First-principles data

At the r2SCAN+U level, the strontium nickel iron oxide Sr₃NiFe₂O₉ [P3̄m1, No. 164] shows a resistivity–mean free path product along the worst axis of 40.2 ×10⁻¹⁶ Ω m² and a current spin polarization of 71 %.
At the r2SCAN+rVV10 level, the barium gold phosphide Ba₃AuP [P2₁/m, No. 11] shows a resistivity–mean free path product along the worst axis of 89.5 ×10⁻¹⁶ Ω m².
At the r²SCAN level, the Ca-La-Rh compound CaLa₆Rh₄ [P1, No. 1] shows a resistivity–mean free path product along the worst axis of 44.3 ×10⁻¹⁶ Ω m².
At the r²SCAN level, Sr2MgAg3 [Fmmm] shows a resistivity–mean free path product along the worst axis of 20.3 ×10⁻¹⁶ Ω m².
At the r²SCAN level, the yttrium gold gallium oxide Y₄AuGaO [Cmcm, No. 63] shows a resistivity–mean free path product along the worst axis of 220 ×10⁻¹⁶ Ω m².
According to r²SCAN, the yttrium rhodium phosphide YRhP [P6̄m2, No. 187] has a resistivity–mean free path product along the worst axis of 29.6 ×10⁻¹⁶ Ω m².
At the r²SCAN level, the Gd-Mg-Cu-Ga compound Gd₃Mg₃CuGa₂ [P6̄2m, No. 189] shows a resistivity–mean free path product along the worst axis of 77.7 ×10⁻¹⁶ Ω m².
According to r²SCAN, the Y-Co-Ni-Zn compound Y₂CoNiZn [Imm2, No. 44] has a resistivity–mean free path product along the worst axis of 29.0 ×10⁻¹⁶ Ω m².
According to r²SCAN, the La-Y-Al compound LaY₂Al [Amm2, No. 38] has a resistivity–mean free path product along the worst axis of 24.3 ×10⁻¹⁶ Ω m² and a current spin polarization of -2 %.
At the r²SCAN level, the Ba-Au-Zn compound Ba₃Au₂Zn [Pnma, No. 62] shows a resistivity–mean free path product along the worst axis of 59.5 ×10⁻¹⁶ Ω m².
According to r²SCAN, the titanium bismuth telluride Ti₈Bi₂Te [C2/m, No. 12] has a resistivity–mean free path product along the worst axis of 81.9 ×10⁻¹⁶ Ω m² and a current spin polarization of 35 %.
According to r²SCAN, the Ni-Pt-Al compound Ni₃Pt₃Al₂ [Pmmm, No. 47] has a resistivity–mean free path product along the worst axis of 14.8 ×10⁻¹⁶ Ω m² and a current spin polarization of 3 %.
According to r²SCAN, the Cr-Fe-Pd compound Cr₂FePd₈ [C2/m, No. 12] has a resistivity–mean free path product along the worst axis of 22.4 ×10⁻¹⁶ Ω m².
According to r²SCAN, the La-Mg-Pd-Sn compound La₂MgPd₄Sn₃ [P4̄m2, No. 115] has a resistivity–mean free path product along the worst axis of 32.9 ×10⁻¹⁶ Ω m².
At the r²SCAN level, the Zr-In compound ZrIn₃ [I4/mmm, No. 139] shows a resistivity–mean free path product along the worst axis of 40.7 ×10⁻¹⁶ Ω m².
At the r²SCAN level, the Y-Ni-Al compound Y₃Ni₂Al₇ [R3̄m, No. 166] shows a resistivity–mean free path product along the worst axis of 24.9 ×10⁻¹⁶ Ω m².